Calculated properties

Calculations on the initial uptake of bis(ethylcyclopentadienyl)ruthenium after the inhibitor butyltrihydroxysilane (100 Pa; a layer with a one-molecule gap in each cell wherever it stays) on clean TiN(100) versus NH<sub>2</sub>/NH-terminated amorphous Si<sub>3</sub>N<sub>4</sub> (4.3 and 4.3 nm⁻², respectively) (at 10 Pa precursor) with transition-state theory on optB88-vdW//r²SCAN+rVV10 (no better than guessing on published processes) (remark: r2SCAN+rVV10 missed its lab check on sticking probabilities; first steps on ideal surfaces, not a film's selectivity; one patch of a glass that a learned potential made; the slab has a lower form; this approach missed its lab check on selectivity; uptake on Si3N4 may be too high; uptake on TiN(100) may be too low) yield a log10 of the uptake rate on TiN(100) over that on Si<sub>3</sub>N<sub>4</sub> at 350 °C of -34.2.